DFT results

1. PdAu6Sn (space group P-6m2), Pd_{Au}^{×} center (site 2 of 2), 24-atom supercell: HSE12s density of states N(E) averaged over approximately E_F ± 0.4 eV 0.265 states/eV per atom
2. ScCu4Al (space group F-43m), Ga_{Al} center, sublattice concentration 1/4: HSE03 density of states N(E) averaged over approximately E_F ± 0.4 eV 0.227 states/eV per atom
3. Sc2SnAs (space group R-3m), Hf_{Sc} center, sublattice concentration 1/14: PBEsol density of states N(E) averaged over approximately E_F ± 0.4 eV 0.374 states/eV per atom
4. AgCuPS4 (space group I-4), Ge_{P} center, sublattice concentration 1/5: r2SCAN+D3(BJ)-ATM density of states N(E) averaged over approximately E_F ± 0.4 eV 0.575 states/eV per atom